Calculated properties

tetragonal ordered Sn0.125Ge0.75Si0.125 [P-42m, tetragonal] by hybrid DFT (HSE06) => atomic volume 23.9 Å^3/atom
triclinic ordered In0.5Al1.5Te3 [P1, triclinic] by r2SCAN+rVV10 => atomic volume 32.8 Å^3/atom
triclinic Ag1 Cu3 In4 Te8 [P1, triclinic] by r2SCAN+rVV10 => atomic volume 30.7 Å^3/atom
monoclinic Nb2 O7 Sn2 [P21, monoclinic] by r2SCAN+rVV10 => atomic volume 13.8 Å^3/atom
CsRbSiTe3 [P-1] by r2SCAN+rVV10 => atomic volume 41.7 Å^3/atom
tetragonal Be8 Hg7 Sn1 Te16 [P-4, tetragonal] by r2SCAN+rVV10 => atomic volume 28.1 Å^3/atom
CsSc3Ru2Sn [I4/mmm] by DFT (PBEsol) => atomic volume 24.2 Å^3/atom
tetragonal Al1 Sc1 Th1 [P4mm, tetragonal] by DFT (r2SCAN) => atomic volume 23.7 Å^3/atom